Task: estimate the PET-MAD-S 1.6 (machine-learned potential) result for the point defect V_Si^{×} (site 5 of 6) in monoclinic ordered TiTa0.5Nb0.5Si4 (Cm, No. 8) (24-site supercell, all Δμ = 0 relative to the elemental phases).
Answer: formation energy E_f 0.11 eV

Task: estimate the PBE result for the point defect V_B^{×} in wurtzite boron nitride ((0001) biaxial strain ε = +1.5%, 48-atom cell, B-rich limit).
Answer: formation energy E_f 7.55 eV